First-principles data

## CH<sub>2</sub> on the DMBD-covered Ru(0001) surface (1.3 DMBD nm⁻²), 1.59 nm² cell, dmbd: 2,3-dimethylbutadiene
rev-vdW-DF2 results
remark: this method missed its lab check on clean surfaces; the clean surface's cell may differ in width
change in adsorption energy from the clean surface (positive if weaker): 0.04 eV

## MoOCl<sub>4</sub> adsorbed on Al-precovered Mo(110) with 14.3 Al atoms per nm², 1.12 nm² cell
r2SCAN+rVV10//rev-vdW-DF2 results
remark: the same calculation in rev-vdW-DF2 missed its lab check on clean surfaces; it may split as it lands; an adsorbed state may be short-lived; the clean surface was searched harder than the layer
change in adsorption energy from the clean surface (positive if weaker): 1.77 eV